Computed values

Within PBEsol on rescaled r2SCAN geometries, a self-supporting film (orientation (110), thickness 1.81 nm) of MoSi<sub>2</sub> (molybdenum silicide) (space group I4/mmm) (8 atomic layers, with 5.6 H atoms/nm² adsorbed in an ordered layer on the top face, 300 K, current along [1-10]) (remark: not checked against measurements) is found to have a ballistic conductance per width (Fermi level shifted by -0.2 eV) of 7.97 G₀/nm, a ballistic conductance per width (Fermi level shifted by -0.1 eV) of 5.85 G₀/nm, a ballistic conductance per width (Fermi level shifted by +0.1 eV) of 7.21 G₀/nm and a ballistic conductance per width (Fermi level shifted by +0.2 eV) of 7.99 G₀/nm.
A self-supporting film (orientation (10-10), thickness 0.84 nm) of MoP (molybdenum phosphide) (space group P-6m2) (6 atomic layers, unlike faces with the top one P-terminated, with 9.7 F atoms/nm² adsorbed in an ordered layer on the top face, 300 K, current along [1-210]) was studied in r2SCAN (remark: not checked against measurements), where its ballistic conductance per width (Fermi level shifted by -0.2 eV) equals 6.39 G₀/nm, its ballistic conductance per width (Fermi level shifted by -0.1 eV) equals 6.60 G₀/nm, its ballistic conductance per width (Fermi level shifted by +0.1 eV) equals 7.65 G₀/nm and its ballistic conductance per width (Fermi level shifted by +0.2 eV) equals 6.78 G₀/nm.
Within RPBE on rescaled r2SCAN geometries, a self-supporting film (orientation (111), thickness 0.67 nm) of Ir (space group Fm-3m) (3 atomic layers, with 7.8 N atoms/nm² adsorbed in an ordered layer on the top face, 300 K, current along [1-21]) (remark: not checked against measurements) is found to have a ballistic conductance per width of 11.4 G₀/nm, a ballistic conductance per cross-sectional area of 1.31 ×10¹⁵ S/m², a ratio to the bulk's ballistic conductance per area of 0.666, a ratio to the bulk's conductivity (at the same constant relaxation time) of 0.432 and a ratio to the clean film's ballistic conductance (along the same crystal direction) of 0.652.
A self-supporting film (orientation (111), thickness 0.45 nm) of Pt (space group Fm-3m) (2 atomic layers, 300 K, current along [1-21]) was studied in RPBE on rescaled PBEsol geometries (remark: not checked against measurements), where its ballistic conductance per width (Fermi level shifted by -0.2 eV) equals 10.7 G₀/nm, its ballistic conductance per width (Fermi level shifted by -0.1 eV) equals 11.5 G₀/nm, its ballistic conductance per width (Fermi level shifted by +0.1 eV) equals 11.0 G₀/nm and its ballistic conductance per width (Fermi level shifted by +0.2 eV) equals 8.65 G₀/nm.
A free-standing 1.7 nm thick (001) film of TiSi2 (space group Fddd) (with a the shortest axis and c the longest, 8 atomic layers, with 5.1 H atoms/nm² adsorbed in an ordered layer on the top face, 300 K, current along [1-10]) was studied in PBEsol on rescaled r2SCAN geometries (remark: not checked against measurements), where its ballistic conductance per width equals 9.47 G₀/nm, its ballistic conductance per cross-sectional area equals 0.432 ×10¹⁵ S/m², its ratio to the bulk's ballistic conductance per area equals 0.692, its ratio to the bulk's conductivity (at the same constant relaxation time) equals 0.434 and its ratio to the clean film's ballistic conductance (along the same crystal direction) equals 0.926.
Within PBEsol on rescaled r2SCAN geometries, a self-supporting film (orientation (110), thickness 1.05 nm) of Rh-Al compound RhAl (space group Pm-3m) (5 atomic layers, with 8 H atoms/nm² adsorbed in an ordered layer on the top face, 300 K, current along [001]) (remark: not checked against measurements) is found to have a ballistic conductance per width of 7.49 G₀/nm, a ballistic conductance per cross-sectional area of 0.552 ×10¹⁵ S/m², a ratio to the bulk's ballistic conductance per area of 1.15, a ratio to the bulk's conductivity (at the same constant relaxation time) of 1.04 and a ratio to the clean film's ballistic conductance (along the same crystal direction) of 0.820.
A self-supporting film (orientation (001), thickness 3.06 nm) of NiSi (nickel silicide) (space group Pnma) (44 atomic layers, both faces Si-terminated and cut 0.59 Å above the next Ni layer, 300 K, current along [010]) was studied in PBEsol on rescaled r2SCAN geometries (remark: not checked against measurements; a slightly lower magnetic state may exist), where its ballistic conductance per width equals 20.6 G₀/nm, its ballistic conductance per cross-sectional area equals 0.522 ×10¹⁵ S/m², its ratio to the bulk's ballistic conductance per area equals 0.903 and its ratio to the bulk's conductivity (at the same constant relaxation time) equals 0.777.
A self-supporting film (orientation (111), thickness 3.1 nm) of Cu (space group Fm-3m) (15 atomic layers, with 9 F atoms/nm² adsorbed in an ordered layer on the top face, 300 K, current along [10-1]) was studied in PBEsol on rescaled r2SCAN geometries (remark: not checked against measurements), where its ballistic conductance per width (Fermi level shifted by -0.2 eV) equals 35.1 G₀/nm, its ballistic conductance per width (Fermi level shifted by -0.1 eV) equals 35.7 G₀/nm, its ballistic conductance per width (Fermi level shifted by +0.1 eV) equals 35.7 G₀/nm and its ballistic conductance per width (Fermi level shifted by +0.2 eV) equals 36.0 G₀/nm.
A self-supporting film (orientation (110), thickness 3.05 nm) of Nb (space group Im-3m) (13 atomic layers, 300 K, current along [001]) was studied in PBEsol + non-self-consistent spin-orbit coupling on rescaled r2SCAN geometries (remark: not checked against measurements), where its ballistic conductance per width equals 68.1 G₀/nm, its ballistic conductance per cross-sectional area equals 1.75 ×10¹⁵ S/m², its ratio to the bulk's ballistic conductance per area equals 0.884 and its ratio to the bulk's conductivity (at the same constant relaxation time) equals 0.805.
A self-supporting film (orientation (100), thickness 0.71 nm) of CoSi<sub>2</sub> (cobalt silicide) (space group Fm-3m) (5 atomic layers, both faces Si-terminated, 300 K, current along [011]) was studied in r2SCAN (remark: not checked against measurements), where its ballistic conductance per width (Fermi level shifted by -0.2 eV) equals 7.11 G₀/nm, its ballistic conductance per width (Fermi level shifted by -0.1 eV) equals 6.78 G₀/nm, its ballistic conductance per width (Fermi level shifted by +0.1 eV) equals 7.26 G₀/nm and its ballistic conductance per width (Fermi level shifted by +0.2 eV) equals 6.99 G₀/nm.
Within RPBE on rescaled r2SCAN geometries, a self-supporting film (orientation (101), thickness 0.79 nm) of Al-Ti compound Al<sub>3</sub>Ti (space group I4/mmm) (D022 structure, 9 atomic layers, both faces Al-terminated and cut 0.87 Å above the next Al layer, 300 K, current along [1-1-1]) (remark: not checked against measurements) is found to have a ballistic conductance per width (Fermi level shifted by -0.2 eV) of 5.32 G₀/nm, a ballistic conductance per width (Fermi level shifted by -0.1 eV) of 4.44 G₀/nm, a ballistic conductance per width (Fermi level shifted by +0.1 eV) of 3.65 G₀/nm and a ballistic conductance per width (Fermi level shifted by +0.2 eV) of 3.10 G₀/nm.
Within RPBE on rescaled r2SCAN geometries, a self-supporting film (orientation (001), thickness 1.76 nm) of TaAs (tantalum arsenide) (space group I4<sub>1</sub>md) (12 atomic layers, unlike faces with the top one Ta-terminated, 300 K, current along the less conductive in-plane <100> axis) (remark: not checked against measurements) is found to have a ballistic conductance per width of 6.03 G₀/nm, a ballistic conductance per cross-sectional area of 0.263 ×10¹⁵ S/m², a ratio to the bulk's ballistic conductance per area of 6.50, a ratio to the bulk's conductivity (at the same constant relaxation time) of 4.35 and a share of the ballistic conductance in the majority spin channel of 48 %.
Within r2SCAN, a self-supporting film (orientation (111), thickness 0.46 nm) of Mo (space group Im-3m) (5 atomic layers, 300 K, current along [1-21]) (remark: not checked against measurements; very sensitive to the Fermi level) is found to have a ballistic conductance per width (Fermi level shifted by -0.2 eV) of 3.79 G₀/nm, a ballistic conductance per width (Fermi level shifted by -0.1 eV) of 4.40 G₀/nm, a ballistic conductance per width (Fermi level shifted by +0.1 eV) of 0.955 G₀/nm and a ballistic conductance per width (Fermi level shifted by +0.2 eV) of 1.21 G₀/nm.
Within PBEsol on rescaled r2SCAN geometries, a self-supporting film (orientation (110), thickness 1.24 nm) of CoSi (cobalt silicide) (space group P2<sub>1</sub>3) (24 atomic layers, both faces Si-terminated and cut 0.58 Å above the next Co/Si layer, 300 K, current along [001]) (remark: not checked against measurements; functionals differ widely on its moments) is found to have a ballistic conductance per width (Fermi level shifted by -0.2 eV) of 4.59 G₀/nm, a ballistic conductance per width (Fermi level shifted by -0.1 eV) of 4.62 G₀/nm, a ballistic conductance per width (Fermi level shifted by +0.1 eV) of 4.44 G₀/nm and a ballistic conductance per width (Fermi level shifted by +0.2 eV) of 3.53 G₀/nm.
A self-supporting film (orientation (111), thickness 0.71 nm) of Ag (space group Fm-3m) (3 atomic layers, 300 K, current along [10-1]) was studied in RPBE on rescaled r2SCAN geometries (remark: not checked against measurements), where its ballistic conductance per width (Fermi level shifted by -0.2 eV) equals 8.16 G₀/nm, its ballistic conductance per width (Fermi level shifted by -0.1 eV) equals 8.35 G₀/nm, its ballistic conductance per width (Fermi level shifted by +0.1 eV) equals 8.58 G₀/nm and its ballistic conductance per width (Fermi level shifted by +0.2 eV) equals 8.80 G₀/nm.
Within RPBE on rescaled PBEsol geometries, a self-supporting film (orientation (110), thickness 1.2 nm) of Co-Al compound CoAl (space group Pm-3m) (6 atomic layers, with 8.9 F atoms/nm² adsorbed in an ordered layer on the top face, 300 K, current along [001]) (remark: not checked against measurements) is found to have a ballistic conductance per width of 8.83 G₀/nm, a ballistic conductance per cross-sectional area of 0.561 ×10¹⁵ S/m², a ratio to the bulk's ballistic conductance per area of 1.20, a ratio to the bulk's conductivity (at the same constant relaxation time) of 0.788 and a ratio to the clean film's ballistic conductance (along the same crystal direction) of 0.865.